DFT results

formula, theory, remark, result
Gd3Si5 on gallium antimonide (100), r2SCAN with HSE06 band edges, this method failed a lab check: a barrier's change between two contacts on one III–V crystal; this method failed a lab check: a barrier's change between two nitrides or other such compounds on Si or Ge; 4f levels left out, electron barrier 0.25 eV; hole barrier 0.28 eV
NiGe on diamond(111), r²SCAN, -, interface energy 3.68 J/m²